Calculated properties

gaseous GeHBr3⁺, doublet, cation of: tribromogermane; ωB97X-D3(BJ); widest Br–Ge–H angle: 121 °